Task: estimate the HSE06@PBE result for a sheet of WS2 (+1% biaxial strain in its plane).
Answer: computed minimum vertical band gap 2.190 eV

Q: What does HSE06@PBE give for CdHgZnTe3 (Imm2)?
A: The computed minimum vertical band gap is 1.067 eV.

Task: estimate the HSE06 result for trigonal In4Te2SeS (P3m1).
Answer: computed minimum vertical band gap 0.550 eV

Task: estimate the SCAN result for half-Heusler TiCoSb (F-43m) (+2.4% biaxial strain in the (111) plane).
Answer: computed minimum vertical band gap 1.728 eV

Q: What does PBE+D3(BJ) give for rhombohedral ordered GaSe0.5S0.5 (R3m)?
A: The computed minimum vertical band gap is 1.038 eV.

Q: What does HSE06 give for rhombohedral ScInO3 (R3c) (at 3 GPa)?
A: The computed minimum vertical band gap is 4.535 eV.

Task: estimate the HSE06@PBE result for Ga3AlP3As (Cm) (-1.5% uniaxial strain along [010]).
Answer: computed minimum vertical band gap 2.333 eV

Task: estimate the PBEsol result for orthorhombic ZnIn2O4 (Pnma) (+2.4% uniaxial strain along [100], other dimensions held).
Answer: computed minimum vertical band gap 0.670 eV

Task: estimate the SCAN result for tetragonal ordered Zr0.5Ti0.5S2 (P-4m2).
Answer: computed minimum vertical band gap 0.601 eV

Task: estimate the HSE06@PBE result for a 2D sheet of ZrSnS4 (+1.5% uniaxial strain in its plane, at right angles to a shortest lattice vector).
Answer: computed minimum vertical band gap 1.846 eV

Q: What does PBE+D3(BJ) give for monoclinic InGa7Se4S4 (Cm) (-1% uniaxial strain along [010])?
A: The computed minimum vertical band gap is 1.149 eV.

Task: estimate the PBE result for cubic Hg3PO4Br (P213).
Answer: computed minimum vertical band gap 2.607 eV